Q: What does PBEsol give for the (0001) surface of Pt2Ga3 [P-3m1] (15.6 Å film)?
A: The surface energy is 1.22 J/m².

Task: estimate the r2SCAN result for the (10-10) surface of wurtzite InN [P63mc] (12.3 Å film).
Answer: surface energy 1.44 J/m²

Q: What does PBE+U give for the (11-20) surface of CuZnO2 [P3m1] (4.8 Å film) (remark: doubtful: it includes the strain energy of another functional's geometry)?
A: The surface energy is 0.94 J/m².

Task: estimate the PET-MAD-S 1.6 (machine-learned potential) result for HfZrCu(100) surface [I4mm, No. 107] (6.3 Å film).
Answer: surface energy 2.12 J/m²

Task: estimate the rev-vdW-DF2 result for body-centered tetragonal In(100) surface (5.0 Å film).
Answer: surface energy 0.54 J/m²
In experiments on In (I4/mmm), the mean surface energy is 0.63 J/m² (generally measured just below melting point).

Q: What does LDA give for the (10-11) surface of hcp Cu [P63/mmc] (5.9 Å film) (remark: doubtful: it includes the strain energy of another functional's geometry)?
A: The surface energy is 1.89 J/m².
Experiment gives Cu (Fm-3m) a mean surface energy of 1.75 J/m² (in ultra high vacuum or helium).

Task: estimate the PET-OMat-S (machine-learned potential) result for ZrGe(001) surface [Fm-3m, No. 225] (16.2 Å film).
Answer: surface energy 0.89 J/m²

Q: What does optB88-vdW give for the (001) surface of TiMoN2O2 [C2/m] (12.6 Å film) (remark: doubtful: it includes the strain energy of another functional's geometry)?
A: The surface energy is 0.83 J/m².